Ba2TiSnO6 (P4/mmm), -1% biaxial strain in the (001) plane
functional: r2SCAN meta-GGA
volume per atom: 13.3 Å³/atom

LuScTaNbO₈ (P2, No. 3), +3% biaxial strain in the (010) plane
functional: DFT (PBEsol)
a: 5.059 Å
lattice parameter b: 5.519 Å
lattice parameter c: 5.301 Å
mass per unit volume: 6.983 g/cc
mean distance to the closest neighbouring atom: 1.979 Å
minimum first-shell distance around Lu: 2.178 Å